{"compound": "Σ13 (510)[001] symmetric tilt grain boundary in CsCl-type RhAl", "method": "r2SCAN", "minimum Al-Al distance [Å]": 2.60, "nearest-neighbour Al–Rh spacing (minimum) [Å]": 2.45, "minimum Rh-Rh distance [Å]": 2.59}